| crystal | theory | ΔE_v (LaOCl relative to BiOI) [eV] | ΔE_c (LaOCl relative to BiOI) [eV] |
|---|---|---|---|
| tetragonal LaOCl(001)/tetragonal BiOI(001) stack | r2SCAN+rVV10 with HSE06 band edges | -0.619 | 2.97 |